Simulation summary

Task: estimate the r2SCAN result for ordered CuBS1.5Se0.5 (space group C2) (+1% biaxial strain in the (001) plane).
Answer: softest optical mode frequency at q = 0 (negative if unstable) 91.64 cm^-1, mean high-frequency relative permittivity 8.055 and isotropically averaged refractive index n(λ → ∞) 2.838